Calculated properties

Crystal	Case	Theory	Remark	Electron-impact TICS at 100 eV [Å²]	Electron-impact TICS at 200 eV [Å²]	Electron-impact TICS at 500 eV [Å²]	Electron-impact TICS at 1000 eV [Å²]
gaseous MoSCl4	name: tetrachlorosulfidomolybdenum	binary-encounter-Bethe (BEB) theory on Hartree-Fock orbitals with an ωB97M-V threshold	not checked against measurements; Hartree-Fock's electronic state may differ from DFT's	18.6	14.5	8.39	5.05
gaseous GeH2Cl2	name: dichlorogermane	binary-encounter-Bethe (BEB) theory on Hartree-Fock orbitals with an ωB97M-V threshold	not checked against measurements	9.47	7.22	4.09	2.44
gaseous AsBr3	name: arsenic tribromide	binary-encounter-Bethe (BEB) theory on Hartree-Fock orbitals with an ωB97M-V threshold	not checked against measurements	14.0	10.4	5.79	3.43
gaseous HfOBr2	name: dibromooxohafnium	binary-encounter-Bethe (BEB) theory on Hartree-Fock orbitals with an ωB97M-V threshold	not checked against measurements; Hartree-Fock's electronic state may differ from DFT's	12.1	9.48	5.52	3.33
gaseous CrO2F	name: fluorodioxochromium	binary-encounter-Bethe (BEB) theory on Hartree-Fock orbitals with an ωB97M-V threshold	not checked against measurements; its ionization threshold is unsure; Hartree-Fock's electronic state may differ from DFT's	5.89	5.51	3.71	2.38
gaseous HfCl4(SMe2)	name: tetrachloro(dimethyl sulfide)hafnium	binary-encounter-Bethe (BEB) theory on Hartree-Fock orbitals with an ωB97M-V threshold	not checked against measurements; Hartree-Fock's electronic state may differ from DFT's	23.4	18.3	10.6	6.36
gaseous InF2(NH2)	name: amidodifluoroindium	binary-encounter-Bethe (BEB) theory on Hartree-Fock orbitals with an ωB97M-V threshold	not checked against measurements	7.77	7.03	4.63	2.95
gaseous LaCl3(NH3)	name: amminetrichlorolanthanum	binary-encounter-Bethe (BEB) theory on Hartree-Fock orbitals with an ωB97M-V threshold	not checked against measurements; Hartree-Fock's electronic state may differ from DFT's	16.9	13.1	7.50	4.50
gaseous SnMeCl3	name: trichloro(methyl)tin	binary-encounter-Bethe (BEB) theory on Hartree-Fock orbitals with an ωB97M-V threshold	not checked against measurements	14.4	11.1	6.34	3.80
gaseous Zr(vinyl)Cl3	name: trichloro(vinyl)zirconium	binary-encounter-Bethe (BEB) theory on Hartree-Fock orbitals with an ωB97M-V threshold	not checked against measurements; Hartree-Fock's electronic state may differ from DFT's	16.6	13.0	7.58	4.57
gaseous BMe2(OAc)	name: (acetato)dimethylborane	binary-encounter-Bethe (BEB) theory on Hartree-Fock orbitals with an ωB97M-V threshold	not checked against measurements	13.9	11.4	6.87	4.21
gaseous SbCl2(OMe)	name: dichloro(methoxo)antimony	binary-encounter-Bethe (BEB) theory on Hartree-Fock orbitals with an ωB97M-V threshold	not checked against measurements	13.5	10.6	6.15	3.71
gaseous AlMe2F	name: fluorodimethylaluminium	binary-encounter-Bethe (BEB) theory on Hartree-Fock orbitals with an ωB97M-V threshold	not checked against measurements	9.19	7.39	4.39	2.67
gaseous MoO2Cl2(OMe2)	name: dichloro(dimethyl ether)dioxomolybdenum	binary-encounter-Bethe (BEB) theory on Hartree-Fock orbitals with an ωB97M-V threshold	not checked against measurements; Hartree-Fock's electronic state may differ from DFT's	18.3	15.1	9.18	5.64
gaseous TeO2Br	name: bromodioxotellurium	binary-encounter-Bethe (BEB) theory on Hartree-Fock orbitals with an ωB97M-V threshold	not checked against measurements; its ionization threshold is unsure	9.54	7.70	4.57	2.78
gaseous MgH(OH)	name: hydrido(hydroxo)magnesium	binary-encounter-Bethe (BEB) theory on Hartree-Fock orbitals with an ωB97M-V threshold	not checked against measurements	4.77	3.72	2.17	1.31
gaseous Si(GeH3)Cl3	name: trichloro(germyl)silane	binary-encounter-Bethe (BEB) theory on Hartree-Fock orbitals with an ωB97M-V threshold	not checked against measurements	15.0	11.5	6.49	3.87
gaseous YCl2Br	name: bromodichloroyttrium	binary-encounter-Bethe (BEB) theory on Hartree-Fock orbitals with an ωB97M-V threshold	not checked against measurements; Hartree-Fock's electronic state may differ from DFT's	13.2	10.1	5.79	3.47
gaseous MoF3Cl2	name: dichlorotrifluoromolybdenum	binary-encounter-Bethe (BEB) theory on Hartree-Fock orbitals with an ωB97M-V threshold	not checked against measurements; its ionization threshold is unsure; Hartree-Fock's electronic state may differ from DFT's	11.8	10.1	6.35	3.96
gaseous As(O)H	name: hydridooxoarsenic	binary-encounter-Bethe (BEB) theory on Hartree-Fock orbitals with an ωB97M-V threshold	not checked against measurements	5.19	4.14	2.43	1.47
gaseous TiF4(py)	name: tetrafluoro(pyridine)titanium	binary-encounter-Bethe (BEB) theory on Hartree-Fock orbitals with an ωB97M-V threshold	not checked against measurements; Hartree-Fock's electronic state may differ from DFT's	16.7	14.6	9.31	5.84
gaseous n-C3F7I	name: heptafluoro-1-iodopropane	binary-encounter-Bethe (BEB) theory on Hartree-Fock orbitals with an ωB97M-V threshold	not checked against measurements	14.4	12.9	8.36	5.30
gaseous InH2Cl	name: chlorodihydridoindium	binary-encounter-Bethe (BEB) theory on Hartree-Fock orbitals with an ωB97M-V threshold	not checked against measurements	7.73	6.18	3.72	2.29
gaseous YCl2(SH)	name: dichloro(sulfanyl)yttrium	binary-encounter-Bethe (BEB) theory on Hartree-Fock orbitals with an ωB97M-V threshold	not checked against measurements; Hartree-Fock's electronic state may differ from DFT's	13.4	10.2	5.84	3.50
gaseous SnCl4(NCMe)	name: (acetonitrile)tetrachlorotin	binary-encounter-Bethe (BEB) theory on Hartree-Fock orbitals with an ωB97M-V threshold	not checked against measurements	20.6	16.0	9.25	5.56
gaseous GaF2Br	name: bromodifluorogallium	binary-encounter-Bethe (BEB) theory on Hartree-Fock orbitals with an ωB97M-V threshold	not checked against measurements	7.62	6.59	4.27	2.74
gaseous W(CF3)Cl5	name: pentachloro(trifluoromethyl)tungsten	binary-encounter-Bethe (BEB) theory on Hartree-Fock orbitals with an ωB97M-V threshold	not checked against measurements; Hartree-Fock's electronic state may differ from DFT's	21.4	17.7	10.7	6.60
gaseous BMe2Br	name: bromodimethylborane	binary-encounter-Bethe (BEB) theory on Hartree-Fock orbitals with an ωB97M-V threshold	not checked against measurements	11.0	8.52	4.88	2.93
gaseous BHMe2	name: dimethylborane	binary-encounter-Bethe (BEB) theory on Hartree-Fock orbitals with an ωB97M-V threshold	not checked against measurements	7.95	6.22	3.60	2.17
gaseous AlH3(OH2)	name: aquatrihydridoaluminium	binary-encounter-Bethe (BEB) theory on Hartree-Fock orbitals with an ωB97M-V threshold	not checked against measurements	6.37	4.85	2.77	1.67
gaseous SO2Cl	name: chlorodioxosulfur	binary-encounter-Bethe (BEB) theory on Hartree-Fock orbitals with an ωB97M-V threshold	not checked against measurements	7.53	6.34	3.89	2.39
gaseous SnCl4(PH3)	name: tetrachloro(phosphine)tin	binary-encounter-Bethe (BEB) theory on Hartree-Fock orbitals with an ωB97M-V threshold	not checked against measurements	18.7	14.3	8.11	4.84